DFT results

When MgLa₃O [Pm-3m] (uniaxial strain ε = -1% along [001]) is calculated with r2SCAN meta-GGA, the density is 5.672 g/cm3, the avg. NN distance rNN is 2.763 Å, the minimum distance from Mg to its nearest neighbors is 3.609 Å, the largest Mg–ligand distance in the first coordination shell is 3.632 Å and the average transverse strain is 0.261 %.
We ran DFT (PBEsol) on V₂Pt₃Zn [P4/mmm] (under biaxial strain of -1.6% in the (110) plane) and found that its electronic density of states near the Fermi level (within about 0.2 eV) is 0.590 states/eV per atom, its total energy per atom referenced to zero strain is 8.324 meV atom⁻¹ and its avg. in-plane stress (+ = tension) is -5.774 GPa.
When Sc4O3 [I4/mmm] is calculated with DFT (PBEsol), the electronic density of states near the Fermi level (within about 0.2 eV) is 0.644 states/eV per atom.
We ran HSE06 hybrid DFT on Ta3TiC2Pb2 [P3m1] and found that its theoretical E_gap is 0.00 eV.
When Hg4Mg2SeTe5 [Cm] is calculated with r2SCAN meta-GGA, the ⟨d⟩ from the Mg site to its 4 NNs is 2.764 Å.
We ran EAM (force field) on Co₃Cu₅ [P4/mmm] and found that its minimum optical phonon frequency ω_min at the Γ point (imaginary modes negative) is 67.81 cm-1.
When TlScF₆ [R-3] is calculated with SevenNet-0 (machine-learned potential) (remark: doubtful: it relaxed to a cell whose proportions differ from the given one's by over 8%), the isotropic shear modulus μ (Hill approximation) is 24.28 GPa, the modulus of elasticity (Hill average) is 56.92 GPa, the single-crystal elastic constant C11 is 54.70 GPa, the single-crystal elastic constant C12 is 2.89 GPa, the single-crystal elastic constant C13 is 23.88 GPa and the single-crystal elastic constant C33 is 56.28 GPa.
We ran r2SCAN+D3(BJ) on NbCdI₄ [C2/m] ([001], [010] shear strain component = +1.5%) and found that its avg. NN distance rNN is 2.853 Å, its minimum distance from Cd to its nearest neighbors is 3.016 Å and its largest Cd–ligand distance in the first coordination shell is 3.070 Å.
We ran DFT-LDA on InAl₃AsSb₃ [R3m] and found that its effective mass of electrons is 0.06 m₀.
We ran r2SCAN+rVV10 on C₅FeO₅ [C2/c] (under biaxial strain of +2% in the (001) plane) (remark: doubtful) and found that its direction-averaged hole mass mh (harmonic mean) is 6.454 m₀.
We ran PBEsol+DMFT on Cr₃Al₂B₂ [Cmmm] (remark: not the ground state) and found that its theoretical E_gap is 0.00 eV.
We ran r2SCAN meta-GGA on HfO2 [Pca21] (-2.25% uniaxial strain along [001]) and found that its theoretical E_gap is 5.01 eV. Experimentally, unstrained HfO2 (phase not stated) has a band gap of 5.8 eV (approximate value).
We ran DFT (PBEsol) on Y₆In₃O₂ [I4/mmm] (under biaxial strain of +0.8% in the (001) plane) and found that its volume per atom is 24.0 Å³ per atom.
When NaScTe₂ [R-3m] is calculated with PET-OMat-S (machine-learned potential), the isotropic shear modulus μ (Hill approximation) is 18.55 GPa, the modulus of elasticity (Hill average) is 46.64 GPa, the single-crystal elastic constant C11 is 65.04 GPa, the single-crystal elastic constant C12 is 17.75 GPa, the single-crystal elastic constant C13 is 19.46 GPa and the single-crystal elastic constant C33 is 47.20 GPa.
When GaBP₂ [P-4m2] (in the unit cell of GaBAs₂) is calculated with DFT (PBEsol), the bulk modulus is 61 GPa.
When CsHgTlCl₆ [P312] (uniaxial strain ε = +2% along [11-20]) is calculated with MVS, the effective mass of electrons is 1.11 m₀.
We ran DFT (PBEsol) on W3CoNi4 [P4/mmm] and found that its density is 14.17 g/cm3, its avg. NN distance rNN is 2.555 Å, its lattice parameter along the a axis is 2.619 Å, its lattice parameter c is 14.44 Å and its ⟨d⟩ from the W site to its 12 NNs is 2.629 Å.
We ran DFT (PBEsol) on NbNi₂ [Fd-3m] and found that its bulk modulus is 233 GPa.
We ran PET-OMat-S (machine-learned potential) on Pb₂SnZnTe₄ [Pm] and found that its isotropic shear modulus μ (Hill approximation) is 4.57 GPa, its modulus of elasticity (Hill average) is 12.36 GPa, its Voigt-Reuss-Hill Poisson ratio ν_VRH is 0.353, its longitudinal sound speed in the polycrystalline material is 1.857 km s⁻¹, its isotropic aggregate VS is 0.885 km s⁻¹ and its elastic-constant Debye temperature TD is 87.03 K.
When GaIn₃P₂Sb₂ [Pm] is calculated with r2SCAN+rVV10, the ⟨d⟩ from the P site to its 4 NNs is 2.539 Å.
When Ba2PbO2S2 [P21/m] (on the lattice of Ba2GeO2S2) is calculated with DFT (PBEsol), the theoretical E_gap is 0.71 eV.
When Co₂PdGeSi₂ [P4/mmm] is calculated with PBEsol+DMFT, the largest lasting magnetic moment of any d shell in the paramagnetic regime is 0.308 μ_B, the maximum short-time (τ = 0) d-shell moment is 1.348 μ_B and the quasiparticle mass enhancement factor m*/mb is 1.519.
We ran HSE06 hybrid DFT on LaCoSiP [P4/nmm] (in the unit cell of LaIrSiP) and found that its bulk modulus is 42 GPa.
We ran AM05 on Sc5HfLi4 [P4/mmm] and found that its electronic density of states near the Fermi level (within about 0.2 eV) is 1.540 states/eV per atom.
We ran DFT-LDA on Na2Cu2CrTe4 [C2/m] (remark: doubtful: it includes the strain energy of another functional's geometry) and found that its enthalpy of formation is -0.28 eV per atom.
We ran r2SCAN meta-GGA on Ti₂Fe₃Al [P4/mmm] (uniaxial strain ε = +2% along [001]) and found that its average transverse strain is -0.435 %.
We ran DFT (PBEsol) on Ti₃Ru₃Si₂Ge [P-6] and found that its volume per atom is 14.1 Å³ per atom.
We ran DFT-LDA on MnRu₃Al₂ [P4/mmm] (remark: not the ground state) and found that its net magnetization is 0.35 μB per atom.
When Hf₂SnGeO₈ [Pmmn] is calculated with r2SCAN meta-GGA, the volume per atom is 11.6 Å³ per atom.
When Cr₄SbP₇ [P1] (at 5 gigapascals) is calculated with DFT (PBEsol), the volume per atom is 12.9 Å³ per atom.
We ran r2SCAN meta-GGA on RbKCuAs [P21/m] and found that its effective mass of electrons is 0.42 m₀.
When ZnSiCl₆ [R-3] is calculated with HSE06 hybrid DFT, the density is 3.047 g/cm3, the avg. NN distance rNN is 2.252 Å, the lattice parameter along the a axis is 5.999 Å, the lattice parameter c is 16.06 Å and the ⟨d⟩ from the Zn site to its 6 NNs is 2.500 Å.